DFT results

At the r2SCAN on HSE06 geometries level, substitutional Ge on the Si site next to substitutional Sn on the Si site in α-quartz SiO₂ in No. 154 (charge -1, spin 1/2, about C1 symmetry, nucleus: O with 1 Si at 1.59 Å and 1 Sn at 2.02 Å, 2.02 Å from the atom with the most spin) (remark: a lower, rearranged state exists; the sign means little, as η is near 1) shows an eQV_zz/h at the ¹⁷O nucleus of 3.58 MHz.
According to PBE0-D3(BJ)/SMD//B3LYP-D4 with 12 explicit outer waters, [Cr(C₃H₄N₂)(H₂O)₅]³⁺(aq) + C₃H₄N₂(aq) ⇌ [Cr(C₃H₄N₂)₂(H₂O)₄]³⁺(aq) + H₂O (ligand, in any protonation state: pyrazole) (remark: the same calculation in ωB97M-V/SMD missed its lab check; the method's mean absolute error on like measurements is 3.3 log units) has a decadic logarithm of the complexation constant at 25 °C of 4.0.
At the ωB97X-D3(BJ) level, the product complex of the gas-phase abstraction Ni(tmeda)Cl2 + O → Ni(CH3N(CH3)CH2CHN(CH3)CH3)Cl2 + OH (triplet; tmeda: tetramethylethylenediamine) shows an entropy with respect to the infinitely separated reactants (298 K, 1 bar) of -108.2 J/(mol K), a Ni–O bond length (additional bond between the reactants) of 1.92 angstrom, a Ni-O Mayer bond order (extra bond between the reactants) of 0.64, a sum of Hirshfeld atomic charges Σq over the fragment from reactant 1 of 0.44 e and a fragment spin population of reactant 1 of 1.94.
According to DFT (r2SCAN), diffusion of Ta along the Σ11 (113)[11̄0] symmetric tilt GB in fcc Rh (remark: this method missed its lab check) has an energy barrier for migration along [11̄0] of the pair formed by Ta on a Rh site and a Rh vacancy of 0.89 eV and an energy barrier for migration along [332̄] of the pair formed by Ta on a Rh site and a Rh vacancy of 1.93 eV.